DFT results

- LiTlGe [#186]: DFT-PBEsol lowest optical-branch frequency at the BZ center (negative for an imaginary mode) 37.56 cm^-1